Computed values

HfO2/In-terminated InAs(001), model's 9 In atoms bonded to two As and two O in the InAs in a stack; PBEsol on HSE06 geometries (remark: atoms' shifts narrowly missed their lab check; one small model of the interface); average In 3d binding-energy shift in the initial-state approximation, referenced to the mean of the indium atoms inside the InAs: -0.27 eV; lowest initial-state contribution to the indium 3d chemical shift from the mean peak position inside the InAs: -0.62 eV; maximum indium 3d binding-energy shift neglecting final-state relaxation, relative to the InAs-interior mean: 0.06 eV